Formula; Space group; Case; Functional; Remark; Result
pair of neutral He and Xe atoms in vacuum; -; lowest state found, E(AB) − E(A) − E(B); scalar-relativistic LDA; the same calculation in r2SCAN missed its lab check on noble gases' repulsion below 80 eV; "energy relative to the separated atoms at R = 2.4 Å 0.289 eV; energy relative to the separated atoms at R = 2.6 Å 0.113 eV; energy relative to the separated atoms at R = 2.8 Å 0.032 eV; energy relative to the separated atoms at R = 3 Å -0.001 eV; energy relative to the separated atoms at R = 3.25 Å -0.013 eV"
gas-phase dissociative electron attachment e⁻ + dmbd → CH3C(CH2)CCH2⁻ + CH3; -; parent molecule: 2,3-dimethyl-1,3-butadiene; B2GP-PLYP-D3(BJ)//ωB97X-D3(BJ); not checked against measurements; thermodynamic energy threshold E_thr at 0 K 3.04 eV
bare NiSi (010) substrate (Pnma axes, b < a, c); -; C atom (bonded to F, and to 2 Si and Ni of the surface) of intact adsorbed CF, surface concentration Γ = 0.89 nm⁻²; r²SCAN+rVV10; "the thin slab distorts; the surface is metastable, as it has a lower form; a bond of the surface opens"; "d_C-F 1.37 Å; shortest C(adsorbate)–Si(surface) bond length 1.87 Å; longest adsorbate–surface C–Si bond 1.90 Å; interatomic distance of the C-Ni bond (adsorbate to substrate) 2.08 Å; z − z(top heavy atom of the adsorbate-free surface) 1.0 Å"
gaseous GeCl2(NHMe2); -; name: dichloro(dimethylamine)germanium; PBE0-D3(BJ)//ωB97X-D3(BJ); not checked against measurements; "vertical ionization energy 8.83 eV; IE_ad 8.23 eV; adiabatic electron affinity (anion is a weakly bound complex of fragments) 0.69 eV; negative-ion vertical detachment energy (ion made up of loosely held fragments) 2.80 eV"
amorphous In-Ga oxide (In:Ga = 2:1); -; "O atom (neighbours Ga at 1.84 Å (which has 4 O), In at 2.13 Å (5 O), In at 2.28 Å (5 O), In at 2.29 Å (6 O); 2.7 Å from the defect) at an O vacancy holding one H (charge +1; as H on metal; the missing O was bonded to 2 In and 1 Ga; nearest metals In at 2.0 Å, In at 2.1 Å, Ga at 2.8 Å, In at 3.1 Å and Ga at 3.2 Å)"; r2SCAN meta-GGA; "not checked against measurements; a learned potential made the glass; includes a lasting rearrangement of the glass; without the cell's charged background, about 0.2 eV higher per unit of positive charge; with the core hole its sign may differ"; "initial-state chemical shift of the O 1s binding energy from its mean in the defect-free film 0.50 eV; defect-induced initial-state shift in the O 1s binding energy of the same atom 0.42 eV"
O_i in amorphous InGaZnO4 generated with a cooling rate of 270 K/ps; -; at a site where it rests at charge 0 as a peroxide ion, with O bonded to Ga at 1.90 Å, Ga at 2.04 Å, and O bonded to In at 2.31 Å, Zn at 2.31 Å, In at 2.63 Å, Fermi level at the conduction band minimum, against ½O2; HSE06 hybrid DFT; "a learned potential made the glass; not checked against measurements, and a related check on crystals missed; a single hole may be bound too weakly; one site in one model"; formation energy in charge state -1 0.56 eV
pair of neutral Zr and Cd atoms in vacuum; -; lowest state found, E(AB) − E(A) − E(B); scalar-relativistic MP2; not checked against measurements; "energy relative to the separated atoms at R = 1.6 Å 19.78 eV; energy relative to the separated atoms at R = 1.8 Å 9.471 eV; energy relative to the separated atoms at R = 2 Å 4.417 eV; energy relative to the separated atoms at R = 2.2 Å 1.885 eV; energy relative to the separated atoms at R = 2.4 Å 0.669 eV; energy relative to the separated atoms at R = 2.6 Å 0.142 eV"
gas-phase DI channel e⁻ + MnO3 → 2e⁻ + MnO2⁺ + O; -; -; CCSD(T)//ωB97X-D3(BJ); "not checked against measurements; some of this molecule's thresholds have a large triples correction; spin-contaminated; a ground state's spin is unsure"; thermodynamic energy threshold E_thr at 0 K 14.14 eV
C; Fd-3m; substitutional magnesium impurity (MgC); HSE06 hybrid DFT; -; "closest magnesium–carbon distance, charge state +1 1.86 Å; displacement of Mg from the lattice site in charge state +1 0.03 Å; closest magnesium–carbon distance, charge state 0 1.84 Å; displacement of Mg from the lattice site in charge state 0 0.03 Å; closest magnesium–carbon distance, charge state -1 1.82 Å; displacement of Mg from the lattice site in charge state -1 0.01 Å"
amorphous In-Ga-Zn-O (In:Ga:Zn = 2:2:1); -; O atom (bonded to 2 In and 1 Ga at 1.79 to 2.07 Å), defect-free, melt-quenched sample 1; LAK on r²SCAN geometries; "such values missed their lab check; a learned potential made the glass"; oxygen-17 quadrupolar coupling C_Q 4.99 MHz
O vacancy decorated with NH near the interface of amorphous Al2O3 on amorphous InGa3Zn2O8; -; within non-crystalline Al2O3, 0.7 Å from interface no. 1; r2SCAN meta-GGA; "one site in one model; a metastable level in HSE06; the glass itself may hold the carrier; includes a wider rearrangement of the stack; the same calculation in HSE06 missed its lab check"; (+2/+1) charge transition level above the VBM of amorphous InGa3Zn2O8 1.33 eV
Zn substituting for Al at the (101)[010] symmetric tilt grain boundary in θ-CuAl2; -; 1.08 solute atoms per nm²; r²SCAN + Landauer transport; "this method missed its lab check on pure metals' clean boundaries; a lower structure of the clean boundary exists; may not be converged"; "solute-induced increase in specific grain boundary resistance -0.015 fΩ m²; RA product 0.654 fΩ m²; average electron reflection coefficient 39.0 %; ballistic Landauer conductance per unit area 0.5960 ×10¹⁵ S/m²"
CH3CH(CH3)CH2C(CH3)CH3 adsorbed on the Ru(10-11) surface; -; -; rev-vdW-DF2; -; "shortest C–Ru bond length between adsorbate and surface 2.17 Å; shortest H–Ru bond length between adsorbate and surface 2.01 Å; max. C-C bond length (adsorbate) 1.54 Å"
SiH3N(CH3)2/Pd(111) (clean surface); -; coverage 0.95 per nm², reacted: split into SiC2H7N (on Pd) and 2 × H (on Pd), 2 Si-H bonds opened; vdW-DF2; -; shortest bond from adsorbate Si to surface Pd 2.33 Å
the gas-phase oxidative addition Ru(CH3)Cp(CO) + SiH2Cl2 → Ru(SiH2Cl)(CH3)CpCl(CO); -; -; ωB97M-V//ωB97X-D3(BJ); "this method missed its lab check on transition metals' reaction enthalpies; the bond is only partly broken in the product"; "heat of reaction ΔH at 298 K -94.5 kJ/mol; molar Gibbs energy change on reaction at 100 °C and a pressure of 1 bar -20.1 kJ/mol; molar Gibbs energy change on reaction at 200 °C and a pressure of 1 bar -0.2 kJ/mol; molar Gibbs energy change on reaction at 300 °C and a pressure of 1 bar 19.6 kJ/mol; molar Gibbs energy change on reaction at 400 °C and a pressure of 1 bar 39.2 kJ/mol"
antipolar orthorhombic (Pbca) ZrO2 with Ce on 6.25% of the cation sites; -; stress-free, one quasi-random Zr30Ce2O64 cell; GGA-PBEsol; not checked against measurements; total energy relative to the ferroelectric orthorhombic phase (Pca21) -7.2 meV per formula unit
amorphous Nb2O5; -; reaction Nb-O + H2O → Nb-OH + H-O of one molecule with one Nb-O bond, at one 3.99 Å bond picked for a low transition state, with the attacked Nb bonded to 6 O, and the leaving O to 2 Nb at angles of 55° and 167° to the bond, in the product; r²SCAN+rVV10; "a learned potential made the glass; other bonds change too; the molecule splits at another bond first; the attacked bond doesn't fully break"; "Bader atomic charge Q of the attacked niobium centre 2.86 e; Bader charge q(O) of the leaving atom -1.24 e; atoms-in-molecules (AIM) net charge of the molecule's oxygen -1.16 e; Bader charge of the transferred hydrogen 0.67 e"
clean silicon (001) surface with a 2×1 reconstruction; -; reaction GeH4(g) → GeH3* + H* (dissociative adsorption) at neighbouring atoms of two dimers in one row (bare Ge and bare Ge), surface cell area 2.36 nm²; transition-state theory on RPBE//r²SCAN+rVV10; "r2SCAN+rVV10 missed its lab check on barriers; a state with two lone dangling bonds may have a lower, spin-polarized form"; "log10 r (r in s⁻¹ per free site), from the gas phase at 1 Torr and 400 °C -2.1; log10 r (r in s⁻¹ per free site), from the gas phase at 1 Torr and 600 °C -0.9; log10 r (r in s⁻¹ per free site), from the gas phase at 1 Torr and 800 °C -0.1; log10 r (r in s⁻¹ per free site), from the gas phase at 1 Torr and 1000 °C 0.5"
polar dissociation of an isolated NbI4 molecule to NbI3⁺ and I⁻ by electron impact; -; -; ωB97M-V//ωB97X-D3(BJ); not checked against measurements; thermodynamic energy threshold E_thr at 0 K 7.33 eV
alpha-quartz SiO2; P3_221; H_i migration, path: the lowest for long-range travel along one line, charge -1; r2SCAN meta-GGA; "a rival form or path lies close; not checked against measurements"; "migration energy E_m at ΔV/V_0 = -1.5% (hydrostatic) 0.285 eV; migration energy E_m at ΔV/V_0 = +1.5% (hydrostatic) 0.323 eV; migration energy at -2% biaxial strain in the (001) plane 0.234 eV; migration energy at +2% biaxial strain in the (001) plane 0.392 eV; minimum hopping barrier among orientations at ε = -1% under uniaxial stress σ ∥ [100] 0.298 eV; minimum hopping barrier among orientations at ε = +1% under uniaxial stress σ ∥ [100] 0.353 eV"
4H-SiC; -; niobium incorporated on the silicon sublattice (NbSi), polytype 4H, cubic (k) Si site, charge state +1, N_def = 1E20 cm^-3, direction-averaged, carrier scattering of phonons omitted; r²SCAN + T-matrix and Boltzmann transport; "this method missed its lab check on dopants that give free carriers; the defect's scattering is probably a little low"; "lattice thermal conductivity κ_L at 300 K for a boundary mean free path of 20 nm 25.0 W/(m K); lattice thermal conductivity κ_L at 300 K for a boundary mean free path of 100 nm 51.6 W/(m K); lattice thermal conductivity κ_L at 300 K for a boundary mean free path of 1000 nm 84.7 W/(m K)"
amorphous In2O3; -; "O atom (neighbours In at 2.08 Å (which has 4 O), In at 2.19 Å (4 O), In at 2.24 Å (5 O), In at 2.29 Å (7 O); 2.55 Å from the defect) at an O vacancy (charge 0; the missing O was bonded to 3 In; nearest metals In at 1.8 Å, In at 1.8 Å, In at 2.5 Å, In at 3.4 Å and In at 3.7 Å)"; LAK on r²SCAN geometries; "such values missed their lab check; a learned potential made the glass"; "oxygen-17 quadrupolar coupling C_Q -3.13 MHz; EFG asymmetry parameter η 0.53"
gaseous MoClI; -; name: chloroiodomolybdenum; binary-encounter-Bethe (BEB) theory on Hartree-Fock orbitals with an ωB97M-V threshold; "not checked against measurements; Hartree-Fock's electronic state may differ from DFT's"; "peak total electron-impact ionisation cross-section 13.1 Å²; electron ionization (EI) cross-section peak energy 62 eV"
the reaction CH3NH2* → CH3* + NH2* on Al-terminated Al3Ta(110); -; -; harmonic transition-state theory on rev-vdW-DF2; this method missed its lab check on barriers; "lg(k_fwd/s⁻¹) at 200 °C -4.2; lg(k_fwd/s⁻¹) at 300 °C -0.9; lg(k_fwd/s⁻¹) at 400 °C 1.4; 300 °C reverse rate constant per site at unit coverages, log10(k/s⁻¹) -9.7; log10 of the reactive sticking probability at 300 °C -8.5"
Si; -; zinc-copper pair (Zn_Si–Cu_i), charge 0, spin 1/2, about Cs symmetry, nucleus: Cu with 1 Zn at 2.32 Å and 7 Si at 2.52 to 2.89 Å, part of the defect, 2.53 Å from the atom with the most spin; HSE06 hybrid DFT; "not checked against measurements; the sign means little, as η is near 1"; "C_Q(⁶³Cu) -10.1 MHz; EFG asymmetry parameter η 0.94"
beta-AlNi; -; niobium incorporated on the nickel sublattice (NbNi); GGA-PBEsol; not checked against measurements; "change in defect formation energy at -1.5% volumetric strain under hydrostatic deformation 192 meV; change in defect formation energy at +1.5% volumetric strain under hydrostatic deformation -185 meV; change in defect formation energy at -2% biaxial strain in the (001) plane 82 meV; change in defect formation energy at +2% biaxial strain in the (001) plane -256 meV; ΔE_f at -1% strain under uniaxial stress along [100] 17 meV; ΔE_f at +1% strain under uniaxial stress along [100] -36 meV"
disordered RuO2/Ru(0001) with 3.8 OH nm⁻², a stand-in for ruthenium's native oxide; -; "tetrakis(dimethylamido)hafnium adsorbed on a full inhibitor layer of aniline (bound by aniline + OH* → C6H6N* + H2O; 3.8 per nm²), less one molecule per cell,, 1.57 nm² surface unit cell"; optB88-vdW//r²SCAN+rVV10; "not checked against measurements; its electronic state is in doubt; one patch of a glass that a learned potential made"; adsorption energy for molecular (undissociated) adsorption, negative if favourable -1.28 eV
amorphous In-Ga-Zn-O (In:Ga:Zn = 1:2:1); -; O atom (neighbours Ga at 1.79 Å (which has 4 O), In at 2.10 Å (5 O), In at 2.20 Å (6 O)), quenched sample no. 1, free of defects, convolved with a 1 eV broadening function, energies calibrated on the observed peak of ZnO; r²SCAN with a full core hole; "such values missed their lab check; a learned potential made the glass"; "rising-edge energy at 0.25 Mb in the O K-edge absorption spectrum 531.31 eV; O K-edge XAS centroid (528–548 eV) 538.76 eV; O K-edge XANES peak energy (peak 1 of 2) 534.2 eV; E_peak (O K-edge XAS, 2nd of 2 peaks) 540.1 eV"
the gas-phase dissociation Mo(CO)3(CNMe) → Mo(CO)3 + CNMe; -; CNMe: methyl isocyanide; B2GP-PLYP-D3(BJ)//ωB97X-D3(BJ); not checked against measurements; BDE(0 K) 1.89 eV
gas-phase reaction SiH2(NMe2)2 + NH3 → SiH(NH2)(NMe2)2 + H2; -; -; ωB97M(2)//PBE0-D3(BJ); "not checked against measurements; the barrier from the reactants' complex may be much higher"; enthalpy of activation, ΔH‡, at T = 298 K for a single step, with separated reactants as the zero of enthalpy 146.3 kJ/mol
gaseous InCl(OiPr)⁺; -; singlet, cation of: chloro(isopropoxo)indium; ωB97X-D3(BJ); the ion is at best metastable; zero-point vibrational energy (ZPVE) 2.700 eV
the gas-phase reaction LaCp2(OtBu) → LaCp2 + OtBu; -; -; r²SCAN-D4//PBE0-D3(BJ); not checked against measurements; reaction enthalpy for bond cleavage at 298 K 454.8 kJ/mol